Task: estimate the r2SCAN+rVV10 result for Pm-3m HoHg(100) on P4/ncc Sr3SiO5(101) (remark: this method failed a lab check: work of separation).
Answer: interface separation energy 1.77 J/m2

Task: estimate the r2SCAN+rVV10 result for cubic TaN(100)/PdTe(10-11).
Answer: interface separation energy 2.04 J/m2, shortest nearest-neighbor distance across the interface 2.16 Å and Φ(TaN) − Φ(PdTe) -1.85 eV

Task: estimate the r2SCAN+rVV10 result for Ag(001) on WO2(100) (tugarinovite structure).
Answer: work of interfacial separation per unit area 1.19 J/m2, work of adhesion (capped at twice the metal surface energy) 1.19 J/m2, wetting angle 94 ° and interfacial separation 2.07 Å

Q: What does r2SCAN+rVV10 give for NiAl(110)/tetragonal BaTiO3(110) (remark: this method failed a lab check: work of separation)?
A: The interface separation energy is 1.35 J/m2.

Task: estimate the r2SCAN+rVV10 result for Ta2N(10-10)/orthorhombic BiVO4(010) (remark: this method failed a lab check: work of separation).
Answer: interface separation energy 2.68 J/m2

Task: estimate the r2SCAN+rVV10 result for P-6m2 MoP(10-11) on P63/mmc LaSeF(10-10) (remark: this method failed a lab check: work of separation).
Answer: interface separation energy 0.73 J/m2

Q: What does r2SCAN+rVV10 give for 2L-B2S2O9?
A: The separation work is 0.235 J/m2, the interlayer shear stiffness is 49.2 GPa/nm and the vertical distance between the layers' facing surface atoms is 1.358 Å.

Task: estimate the r2SCAN+rVV10 result for NiAl(110)/NiSi(001).
Answer: interface separation energy 3.01 J/m2, shortest nearest-neighbor distance across the interface 2.27 Å and Φ(NiAl) − Φ(NiSi) 0.25 eV